1. ZrTi<sub>2</sub>NbN<sub>4</sub> [P2/m, #10]: r²SCAN average Zr Bader charge 1.99 e, average Ti Bader charge 1.85 e, average Nb Bader charge 1.74 e, average N Bader charge -1.86 e
2. Cu2P [Fm-3m]: r²SCAN average Cu Bader charge 0.34 e, average P Bader charge -0.68 e
3. HfTiAu<sub>6</sub> [C2/m, #12]: r²SCAN average Hf Bader charge 1.95 e, average Ti Bader charge 1.57 e, average Au Bader charge -0.59 e
4. HgZnTe2 [Pna21]: r2SCAN+rVV10 average Hg Bader charge 0.18 e, average Zn Bader charge 0.59 e, average Te Bader charge -0.39 e
5. LiCdRuF<sub>6</sub> [P-31c, #163]: r²SCAN average Li Bader charge 0.92 e, average Cd Bader charge 1.55 e, average Ru Bader charge 1.81 e, average F Bader charge -0.71 e
6. Ba<sub>2</sub>ZnPtO<sub>6</sub> [Fm-3m, #225]: r²SCAN average Ba Bader charge 1.60 e, average Zn Bader charge 1.45 e, average Pt Bader charge 1.90 e, average O Bader charge -1.09 e
7. Y<sub>6</sub>Fe<sub>2</sub>Ge [Immm, #71]: r²SCAN average Y Bader charge 1.05 e, average Fe Bader charge -1.96 e, average Ge Bader charge -2.40 e
8. C6H19N4O7P [P21]: r2SCAN+rVV10 average C Bader charge 0.72 e, average H Bader charge 0.36 e, average P Bader charge 3.87 e, average O Bader charge -1.41 e, average N Bader charge -1.29 e
9. Sr<sub>2</sub>PtAu<sub>3</sub>Al<sub>4</sub> [P-4m2, #115]: r²SCAN average Sr Bader charge 1.42 e, average Pt Bader charge -2.05 e, average Au Bader charge -2.40 e, average Al Bader charge 1.61 e
10. ScFe4Sn [F-43m]: r²SCAN average Sc Bader charge 1.49 e, average Fe Bader charge -0.29 e, average Sn Bader charge -0.35 e
11. Bi<sub>3</sub>AsS<sub>6</sub> [Cmc2<sub>1</sub>, #36]: r2SCAN+rVV10 average Bi Bader charge 1.41 e, average As Bader charge 0.90 e, average S Bader charge -0.86 e
12. ScZr<sub>2</sub>Co<sub>2</sub> [P4/mbm, #127]: r²SCAN average Sc Bader charge 1.18 e, average Zr Bader charge 1.12 e, average Co Bader charge -1.72 e
13. Ag<sub>2</sub>AuGa [P4/mmm, #123]: r²SCAN average Ag Bader charge 0.05 e, average Au Bader charge -0.55 e, average Ga Bader charge 0.45 e
14. Zr<sub>2</sub>CoPdCu [P2<sub>1</sub>/m, #11]: r²SCAN average Zr Bader charge 1.52 e, average Co Bader charge -1.09 e, average Pd Bader charge -1.51 e, average Cu Bader charge -0.44 e
15. S<sub>5</sub>I<sub>2</sub>O<sub>18</sub> [C2/c, #15]: r2SCAN+rVV10 average S Bader charge 3.93 e, average I Bader charge 1.77 e, average O Bader charge -1.29 e
16. YFe<sub>4</sub>Sb<sub>12</sub> [Im-3, #204]: r²SCAN average Y Bader charge 1.67 e, average Fe Bader charge -0.03 e, average Sb Bader charge -0.13 e
17. Ba<sub>3</sub>Pd<sub>2</sub>O<sub>7</sub> [I4/mmm, #139]: r²SCAN average Ba Bader charge 1.57 e, average Pd Bader charge 1.44 e, average O Bader charge -1.08 e
18. Li<sub>4</sub>PbTiO<sub>6</sub> [C2, #5]: r²SCAN average Li Bader charge 0.91 e, average Pb Bader charge 2.08 e, average Ti Bader charge 2.32 e, average O Bader charge -1.34 e
19. Hg2AsBr [Pmma]: r2SCAN+rVV10 average Hg Bader charge 0.31 e, average As Bader charge -0.07 e, average Br Bader charge -0.56 e
20. MnSc<sub>3</sub>O<sub>7</sub> [P2<sub>1</sub>, #4]: r2SCAN+U average Mn Bader charge 2.04 e, average Sc Bader charge 2.12 e, average O Bader charge -1.20 e
21. TiTe<sub>2</sub> [P6<sub>3</sub>mc, #186]: r2SCAN+rVV10 average Ti Bader charge 1.48 e, average Te Bader charge -0.74 e
22. CrTa<sub>2</sub>O<sub>6</sub> [C2/m, #12]: r2SCAN+U average Cr Bader charge 1.59 e, average Ta Bader charge 2.95 e, average O Bader charge -1.25 e
23. La<sub>8</sub>Ge<sub>3</sub>PTe<sub>4</sub> [R-3m, #166]: r2SCAN+rVV10 average La Bader charge 1.59 e, average Ge Bader charge -1.88 e, average P Bader charge -1.81 e, average Te Bader charge -1.31 e
24. Ag<sub>4</sub>Au<sub>3</sub>Ga<sub>2</sub> [C2/m, #12]: r²SCAN average Ag Bader charge 0.07 e, average Au Bader charge -0.46 e, average Ga Bader charge 0.54 e
25. C8H14O4 [P1]: r2SCAN+rVV10 average C Bader charge 0.33 e, average H Bader charge 0.16 e, average O Bader charge -1.21 e
26. BaIr<sub>4</sub>B<sub>4</sub> [P4<sub>2</sub>/n, #86]: r²SCAN average Ba Bader charge 1.29 e, average Ir Bader charge -0.48 e, average B Bader charge 0.16 e
27. Mg2Rh5B2As [P4/mbm]: r²SCAN average Mg Bader charge 1.64 e, average Rh Bader charge -0.62 e, average B Bader charge -0.06 e, average As Bader charge -0.08 e
28. Cs2SnAs2 [Ibam]: r2SCAN+rVV10 average Cs Bader charge 0.74 e, average Sn Bader charge 0.70 e, average As Bader charge -1.09 e
29. β-AuSe: r²SCAN average Au Bader charge 0.03 e, average Se Bader charge -0.03 e
30. CsScThSe<sub>5</sub> [Cmcm, #63]: r2SCAN+rVV10 average Cs Bader charge 0.80 e, average Sc Bader charge 1.82 e, average Th Bader charge 2.20 e, average Se Bader charge -0.96 e
31. rocksalt ScN: r²SCAN average Sc Bader charge 1.88 e, average N Bader charge -1.88 e
32. PbMnO<sub>3</sub> [C2/c, #15]: r2SCAN+U average Pb Bader charge 1.47 e, average Mn Bader charge 1.98 e, average O Bader charge -1.15 e